Computed values

DD-r²SCAN predicts that an oxygen vacancy defect next to hafnium-site scandium in ferroelectric orthorhombic HfO$_2$ (in its lowest form at each charge) (remark: not checked against measurements) has an ε(+/0) − E$_v$ of 4.45 eV, a pressure derivative of the (+1/0) level position above the valence-band maximum of -6 meV/GPa and a linear pressure coefficient of E$_{CBM}$ − ε(+1/0) of 17 meV/GPa.
DD-RSH-CAM gives interstitial P in Zn2SnO4 (space group P4122) (remark: a lower state may be missing; an unsure finite-size correction; the host's gap may be too wide; this method missed its lab check) an ε(5+/3+) − E$_v$ of 3.21 eV and an E$_c$ − ε(5+/3+) of 1.57 eV.
DD-r²SCAN gives a carbon vacancy defect next to carbon-site phosphorus in 4H-SiC (on the quasi-cubic site of C and the quasi-cubic site of C, net spin 0 μB at charge +3 and 1 μB at charge +2) (remark: the pair isn't bound at some charges) an ε(3+/2+) − E$_v$ of 0.99 eV and an E$_c$ − ε(3+/2+) of 2.51 eV.
r2SCAN predicts that Cr on Al's site in wurtzite AlN (space group P63mc) (net spin 3 μB at charge 0 and 4 μB at charge -1) (remark: this method missed its lab check) has an ε(0/-) − E$_v$ of 3.29 eV and an E$_c$ − ε(0/-) of 1.62 eV.